| Formula | Symmetry | Theory | Remark | ΔH<sub>f</sub> [eV/atom] |
|---|---|---|---|---|
| BaSrLa4Cd2O10 | I422 | WC | doubtful: it includes the strain energy of another functional's geometry | -2.88 |
| W<sub>2</sub>RuN | #187 | PET-OMat-S (machine-learned potential) | - | -0.10 |